{"formula": "monoclinic HfO2", "sg": "P21/c", "case": "sulfur-sulfur pair (S_{O}–S_{O}), most stable geometry for each charge state", "xc": "r²SCAN", "remark": "not checked against measurements", "relaxation volume ΔV_rel of the -1 charge state, Fermi energy at the valence band edge [Å3]": 11.3, "relaxation volume at charge -1, Fermi level at the bottom of the conduction band [Å3]": 10.4}
{"formula": "alpha-GaN", "case": "calcium-manganese pair (Ca_{Ga}–Mn_{Ga}), most stable geometry for each charge state", "xc": "r²SCAN", "remark": "not checked against measurements", "relaxation volume ΔV_rel of the -1 charge state, Fermi energy at the valence band edge [Å3]": 11.9, "relaxation volume at charge -1, Fermi level at the bottom of the conduction band [Å3]": 6.2, "sensitivity of the defect formation energy to biaxial tensile strain in the (001) plane, charge state -1, electron chemical potential at the VBM [meV/%]": -264, "dE_f/dε for uniaxial stress ∥ [100] (ε > 0 in tension, q = -1, EF = E_VBM, min. over orientations) [meV/%]": -101, "formation energy change per unit tensile strain under [100] uniaxial stress, highest value over orientations, q = -1, EF at the valence band maximum [meV/%]": -83}